Computed values

ωB97X-D3(BJ) predicts that the gas-phase protolysis SiH2I2 + CH3CH(CH3)OH → SiH2IOCH(CH3)2 + HI has an internuclear separation of the reacting Si–I bond in the first reactant of 2.41 Å, a MBO of the reacting Si–I bond in reactant 1 of 1.18, a Hirshfeld charge of Si in the first reactant of 0.24 e, a second reactant's reacting H–O bond length of 0.96 Å and a H–O Mayer bond order in the second reactant (reacting bond) of 0.98.